DFT results

## BBB on the γ-TiAl(110) surface terminated by Al
rev-vdW-DF2 results
closest B(ads)–Al(surf) contact: 2.14 Å
closest B(ads)–Ti(surf) contact: 2.18 Å
d_B–B of the adsorbed species: 1.58 Å

## BBB surface species on an Al₃Ta(110) slab with aluminum termination
rev-vdW-DF2 results
closest B(ads)–Al(surf) contact: 2.05 Å
closest B(ads)–Ta(surf) contact: 2.26 Å
length of the longest B-B bond within the adsorbed species: 1.69 Å

## BC adsorbed on Al-terminated Al3Ti(110)
rev-vdW-DF2 results
closest B(ads)–Al(surf) contact: 2.07 Å
closest B(ads)–Ti(surf) contact: 2.43 Å
closest C(ads)–Al(surf) contact: 1.99 Å
closest C(ads)–Ti(surf) contact: 2.17 Å
d(B–C) in the adsorbate: 1.53 Å